Calculated properties

Calculations on YAgSe2 (P212121) with DFT (LDA) (remark: doubtful: it includes the strain energy of another functional's geometry) yield a formation energy of -1.2 eV/atom.

With DFT-PBE, we obtain for cubic BaSnO3 (Pm-3m) (started as R3m) (remark: doubtful: it includes the strain energy of another functional's geometry) a formation energy of -2.1 eV/atom.

With PET-MAD-S 1.6 (machine-learned potential), we obtain for SnHf3Se2Te6 (P3m1) (remark: doubtful: it includes the strain energy of another functional's geometry) a formation energy of -0.7 eV/atom.

Calculations on TiPd2Zn (Fm-3m) with DFT-PBE (remark: doubtful: it includes the strain energy of another functional's geometry) yield a formation energy of -0.6 eV/atom.

With r²SCAN+rVV10, we obtain for Cr3Fe3Ge2 (Amm2) (remark: doubtful: it includes the strain energy of another functional's geometry) a formation energy of 0.1 eV/atom.

With DFT (LDA), we obtain for WSeTe (P-6m2) (remark: doubtful: it includes the strain energy of another functional's geometry) a formation energy of -0.3 eV/atom.

Calculations on Ga3AlN2Sb2 (Cmm2) with DFT (LDA) (remark: doubtful: it includes the strain energy of another functional's geometry) yield a formation energy of -0.1 eV/atom.

Calculations on BaPt2S3 (P41212) with revPBE (remark: doubtful: it includes the strain energy of another functional's geometry) yield a formation energy of -0.9 eV/atom.

Calculations on NiFe7B4 (Cmm2) with PET-OMat-S (machine-learned potential) yield a formation energy of -0.3 eV/atom.

With DFT-PBE, we obtain for MnCoNi6 (P4/mmm) a formation energy of -0.1 eV/atom.

With PET-OMat-S (machine-learned potential), we obtain for CuPtNiAl3 (Amm2) a formation energy of -0.6 eV/atom.

Calculations on In2SeS (P-3m1) with PBE+D3 yield a formation energy of -0.6 eV/atom.

With PET-MAD-S 1.6 (machine-learned potential), we obtain for PbCdGeTe4 (I-4) a formation energy of -0.2 eV/atom.

With PET-MAD-S 1.6 (machine-learned potential), we obtain for Si3Ge3N8 (Pm) a formation energy of -0.7 eV/atom.

With PET-MAD-S 1.6 (machine-learned potential), we obtain for GaHfP2F (P-6m2) a formation energy of -1.1 eV/atom.

Calculations on CoNi3Ge2Si2 (Pm) with rev-vdW-DF2 (remark: doubtful: it includes the strain energy of another functional's geometry) yield a formation energy of -0.4 eV/atom.

Calculations on LuGaO3 (C2/m) with DFT-PBE yield a formation energy of -2.8 eV/atom.

Calculations on Zr2Nb2Si3Ge (Pm) with DFT-PBEsol yield a formation energy of -0.5 eV/atom.

Calculations on In3AlO6 (R3) with revTPSS (remark: doubtful: it includes the strain energy of another functional's geometry) yield a formation energy of -1.9 eV/atom.

Calculations on Ge3STe2 (I4/mmm) with DFT-PBEsol yield a formation energy of -0.1 eV/atom.

With BLYP, we obtain for P2Se5 (Fdd2) (remark: doubtful: it includes the strain energy of another functional's geometry) a formation energy of 0.2 eV/atom.

Calculations on P2S5 (Fdd2) with SevenNet-l3i5+D3(BJ) (machine-learned potential) yield a formation energy of -0.2 eV/atom. Experiment gives P2S5 (P-1) a formation enthalpy of -0.22876 eV/atom (298 K).

Calculations on Hf2SSe3 (Cm) with PET-OMat-S (machine-learned potential) (remark: doubtful: it includes the strain energy of another functional's geometry) yield a formation energy of -1.4 eV/atom.

Calculations on NaCrMn3O8 (P-1) with DFT-r2SCAN (remark: doubtful: it includes the strain energy of another functional's geometry) yield a formation energy of -2.1 eV/atom.